Sr<sub>3</sub>SiS (space group Imma, No. 74) | vdW-DF | electron effective mass: 0.16 m_0
InGa<sub>2</sub>Al<sub>2</sub>BAs<sub>6</sub> (space group Cm, No. 8) | r2SCAN | electron effective mass: 0.08 m_0
Pb4At7I (space group Cm) | r2SCAN+rVV10 | electron effective mass: 0.23 m_0
Cs3RbSc4S8 (space group R3m) | WC | electron effective mass: 0.63 m_0
Al4TeSeS2 (space group Cm, monoclinic) | r2SCAN+D3(BJ) | electron effective mass: 0.46 m_0
KHBr<sub>2</sub> (space group P6<sub>3</sub>/mmc, No. 194) | optPBE-vdW | electron effective mass: 0.44 m_0
InSb3S6 (space group Cmc21) | r2SCAN (remark: doubtful) | electron effective mass: 0.67 m_0
RbScHgBr6 (space group P312) | optPBE-vdW | electron effective mass: 0.67 m_0
Hf3S3Se2Te (space group R3) | r2SCAN+D3(BJ) | electron effective mass: 0.56 m_0
BaCaAg<sub>2</sub>TeSF<sub>2</sub> (space group Imm2, No. 44) | PBEsol+D3(BJ) | electron effective mass: 0.26 m_0
Al<sub>5</sub>P<sub>2</sub>As<sub>2</sub>Sb (space group Cm, No. 8) | WC (remark: doubtful) | electron effective mass: 0.32 m_0
Ge4 S1 Se1 Sn4 Te6 (space group No. 8) | r2SCAN+rVV10 | electron effective mass: 0.18 m_0